Simulation summary

PBEsol predicts that the step along [011] on the (100) surface of Co [Fm-3m] (unreconstructed, one layer high, from the vicinal (5 -1 1) surface with terraces 6.1 Å wide, for the Co atom with 8 neighbours within 2.94 Å) has a displacement u⊥ from the bulk lattice site (normal to the vicinal plane, positive outwards) of -0.05 Å, an average change from bulk in the lengths of bonds to neighboring atoms of -1.2 %, an εd − EF (occupied states only) of -2.10 eV and a magnetic moment on the atom of 1.82 Bohr magnetons. PBEsol gives a kink in a step parallel to the [1-11] direction on the (110) facet of Ta [Im-3m, no. 229] (Ta atom with coordination number 11 (cutoff 3.41 Å) on the unreconstructed (11 7 -2) vicinal surface, kink spacing 7.6 Å, terrace width 9.0 Å) a displacement u⊥ from the bulk lattice site (normal to the vicinal plane, positive outwards) of 0.01 Å, an average change from bulk in the lengths of bonds to neighboring atoms of -0.1 % and an εd − EF (occupied states only) of -1.58 eV. r2SCAN gives the (110) surface of CuBe [Pm-3m] (17.0 Å slab, relaxed in the 1×1 cell, cut between atomic planes 1.89 Å apart, with Cu and Be outermost on both sides, for the Be atom 1.83 Å below the outermost atom) a vertical shift from the bulk lattice site (positive towards the vacuum) of 0.03 Å, a displacement parallel to the surface from the ideal bulk site of 0.00 Å, a QTAIM atomic charge of 1.43 e and a shortest beryllium-copper distance of 2.263 Å. r2SCAN predicts that the (100) surface of SiC [F-43m] (19.6 Å slab, relaxed in the 1×1 cell, cut between atomic planes 1.09 Å apart, with Si outermost on one side and C on the other, on the side cut with C outermost, for the outermost Si atom) (remark: may depend on the slab's thickness) has a vertical shift from the bulk lattice site (positive towards the vacuum) of 1.39 Å, a displacement parallel to the surface from the ideal bulk site of 2.18 Å, a QTAIM atomic charge of 1.27 e and a shortest silicon-carbon distance of 1.913 Å.